Simulation summary

luzonite Ga₀.₇₅Al₀.₂₅As, Si substituting for Ga (SiGa), ordered phase of the alloy by DD-RSH-CAM → r_min(Si–As), charge state q = +1 2.38 Å, Si dopant offset from the lattice site at q = +1 0.01 Å, r_min(Si–As), charge state q = 0 2.39 Å, Si dopant offset from the lattice site at q = 0 0.03 Å